compound & case & functional & remark & result \\
\hline
Ir(100) bearing a Cp adlayer & 1.86 nm² cell & rev-vdW-DF2 & not checked against measurements; a forced packing, past saturation & mean formation energy per adsorbate (3.8 per nm², against CH4(g) and H2(g)) 4.00 eV; mean formation energy per adsorbate (4.3 per nm², against CH4(g) and H2(g)) 4.51 eV; mean formation energy per adsorbate (4.8 per nm², against CH4(g) and H2(g)) 4.96 eV \\
adsorbate layer of CHC on Ni$_2$Al$_3$(10$\bar{1}$1) with Al termination & 1.21 nm² cell & RPBE//rev-vdW-DF2 & not checked against measurements; the surface itself rearranges; at best metastable in rev-vdW-DF2 & mean formation energy per adsorbate (9.1 per nm², against CH4(g) and H2(g)) 4.22 eV; mean formation energy per adsorbate (10.8 per nm², against CH4(g) and H2(g)) 4.50 eV \\
atomic Cl overlayer on θ-CuAl$_2$(101), Al/Cu-terminated & 1.41 nm² cell & rev-vdW-DF2 & not checked against measurements & mean formation energy per adsorbate (0.7 per nm², against Cl2(g)) -2.41 eV; mean formation energy per adsorbate (2.8 per nm², against Cl2(g)) -2.38 eV; mean formation energy per adsorbate (4.3 per nm², against Cl2(g)) -2.36 eV; mean formation energy per adsorbate (5.7 per nm², against Cl2(g)) -2.30 eV \\
OH-covered Rh(100) & 1.16 nm² cell & optB88-vdW//rev-vdW-DF2 & lies above a mixture of thinner and denser layers in rev-vdW-DF2 & mean formation energy per adsorbate (5.2 per nm², against H2O(g) and H2(g)) -0.54 eV; mean formation energy per adsorbate (8.6 per nm², against H2O(g) and H2(g)) -0.43 eV \\
adlayer of dmap on Al/Cu-terminated η2-CuAl(001) (axes b < c < a) & 1.23 nm² cell, dmap: 1-dimethylamino-2-propoxide & r2SCAN+rVV10//rev-vdW-DF2 & not checked against measurements; may be far too high, as forms that rebuild the surface were set aside & mean formation energy per adsorbate (4.1 per nm², against CH4(g), H2O(g), NH3(g) and H2(g)) 3.68 eV \\